Calculated properties

r²SCAN+rVV10 run on Pt1 Sb1 Y2 (space group Amm2) finished: nearest-neighbour bond length d(Y–Pt) = 2.83 Å, nearest-neighbour bond length d(Pt–Sb) = 2.91 Å
r2SCAN run on Sc4GeP2 (space group Cmcm) finished: nearest-neighbour bond length d(Sc–P) = 2.56 Å, nearest-neighbour bond length d(Sc–Ge) = 2.70 Å